DFT results

Calculations on BCuSSe [No. 24] with hybrid DFT (HSE06) yield a calculated widest band gap in the vicinity of the Fermi level of 2.560 eV and a calculated highest occupied to lowest unoccupied eigenvalue gap of 2.560 eV.
Calculations on Ni substituting for Co in TaCo2Al [Fm-3m] (1 in 16) with hybrid DFT (HSE06) yield an energy of substitution of -0.26 eV.
Calculations on the neutral Sn vacancy (site 3 of 4) in S₅Se₅Sn₄V [No. 156] (45-atom cell) with BEEF-vdW yield a D(E) averaged from about 0.4 eV below to about 0.4 eV above EF of 0.456 states/eV per atom, a spin polarization P close to the Fermi level of 24.37 % and a total spin moment ms of the cell of 6.337 Bohr magnetons.
Calculations on the neutral Ni vacancy (site 1 of 3) in CoGe₄Ni₃ [No. 6] (32-atom cell, from the pure elements) with DFT (LDA) (remark: doubtful: it includes the strain energy of another functional's geometry) yield a formation energy E_f of 1.37 eV.
Calculations on the (112̄0) O₆SbTeTl surface [No. 149] (7.9 Å film) with r²SCAN+SOC (remark: doubtful: it includes the strain energy of another functional's geometry) yield a surface energy of 0.88 J/m^2.
Calculations on substitutional Zn on the Cd site (4-fold site) in Cd₂OS [No. 62] (1 in 16) with r²SCAN+D4 yield an energy of substitution of -0.68 eV.
Calculations on substitutional Ga on the Al site (site 2 of 2) in Al₂In₃Sb₅ [No. 160] (1 in 8) with hybrid DFT (HSE06) yield an energy of substitution of 0.11 eV.
With DFT (LDA), we obtain for substitutional Nb on the Ta site (site 1 of 2) in C₂InPTa₄ [No. 187] (1 in 16) a D(E) averaged from about 0.4 eV below to about 0.4 eV above EF of 0.374 states/eV per atom.
With SCAN+rVV10, we obtain for Co₃Mo₂NiSi₆ [No. 6] (remark: doubtful: it includes the strain energy of another functional's geometry) a formation enthalpy of -0.33 eV/atom.
With PET-OMat-S (machine-learned potential), we obtain for Hf4FePt [P4/mcc] an incompressibility of 137 GPa.
With LAK, we obtain for Cs₂MgSnTe₄ [No. 121] (remark: doubtful: it includes the strain energy of another functional's geometry) a formation enthalpy of -0.89 eV/atom.
Calculations on a two-dimensional (2D) nanosheet of HfS₈TiZr₂ [No. 6] (2 layers) with optB88-vdW yield an E_vac − E_VBM of 6.61 eV.
With HISS, we obtain for LaYPS [R3m] a D(E) averaged from about 0.4 eV below to about 0.4 eV above EF of 0.292 states/eV per atom.
With r²SCAN+SOC, we obtain for the (11-20) surface of Ca2LaN2 [R-3m] (7.4 Å film) a calculated energy gap of 0.00 eV.
Calculations on LiOsF6 [R-3] with PBEsol+SOC yield a maximum atom-resolved spin moment of 2.015 Bohr magnetons and a magnitude of the largest atomic orbital magnetic moment of 0.155 Bohr magnetons.
With HSE12s, we obtain for C₄Ta₇W [No. 6] a D(E) averaged from about 0.4 eV below to about 0.4 eV above EF of 0.265 states/eV per atom.
Calculations on substitutional Zr on the Sc site (11-fold site) in P₂RuSc₆ [No. 157] (1 in 18) with mBEEF (remark: doubtful: it includes the strain energy of another functional's geometry) yield an energy of substitution of -0.13 eV.
With r²SCAN+SOC, we obtain for In substituting for Sb in Ca2Pd6Sb3 [P31m] (1 in 9) a D(E) averaged from about 0.4 eV below to about 0.4 eV above EF of 0.393 states/eV per atom.
With optPBE-vdW, we obtain for substitutional As on the Si site (site 2 of 3) in CoSi₄ [No. 152] (1 in 24) (remark: doubtful: it includes the strain energy of another functional's geometry) an energy of substitution of 0.18 eV.
Calculations on substitutional Sn on the Be site in zinc-blende BeS (1 in 27) with hybrid DFT (HSE06) yield a lattice parameter a of 4.917 Å, a doped-site bond distance d_avg, averaged over the 4 nearest neighbours of 2.577 Å and a per-atom volume change ΔV/V0 of 4.000 %.
Calculations on the neutral Co vacancy (next to 5 Co, 4 Mn and 3 Ni) in Co₄Fe₃Mn₂Ni₃ [No. 8] (36-atom cell, from the pure elements) with DFT-PBEsol (remark: doubtful: the cells may be in different spin or electronic states, so their differences needn't come from the stated change) yield a formation energy E_f of 2.04 eV.
With DFT-PBEsol, we obtain for the neutral K vacancy (site 1 of 2) in FeKSSe [No. 3] (48-atom cell) (remark: doubtful) a total spin moment ms of the cell of 0.213 Bohr magnetons and a maximum atom-resolved spin moment of 2.507 Bohr magnetons.
Calculations on the (110) GeMo₂Si₃ surface [No. 99] (6.8 Å film) with rev-vdW-DF2 yield a D(E) averaged from about 0.2 eV below to about 0.2 eV above EF of 0.705 states/eV per atom.
With DFT (r2SCAN), we obtain for Ge₃Ta₃TiV₂ [No. 38] a formation enthalpy of -0.44 eV/atom.